Simulation summary

Task: estimate the GGA-PBEsol result for octalithium stannate (Li<sub>8</sub>SnO<sub>6</sub>) in R-3, no. 148 (+2% (10-10) biaxial strain).
Answer: energy relative to the unstrained cell 3.730 meV/atom and mean in-plane stress, positive in tension 3.821 GPa

Q: What does GGA-PBEsol give for Sr2TiRuO6 in P4/mmm (+3.6% biaxial strain in the (100) plane) (remark: doubtful)?
A: The energy relative to the unstrained cell is 27.56 meV/atom and the mean in-plane stress, positive in tension is 10.36 GPa.

Q: What does SevenNet-0 (machine-learned potential) give for Fe3TeO6 in R3 (+1.5% uniaxial strain along [0001], other dimensions held)?
A: The energy relative to the unstrained cell is 0.975 meV/atom and the uniaxial stress, positive in tension is 1.787 GPa.

Q: What does PET-OMat-S (machine-learned potential) give for InScZnO<sub>4</sub> in R3m, no. 160 (+0.8% (11-20) biaxial strain)?
A: The energy relative to the unstrained cell is 1.026 meV/atom and the mean in-plane stress, positive in tension is 1.592 GPa.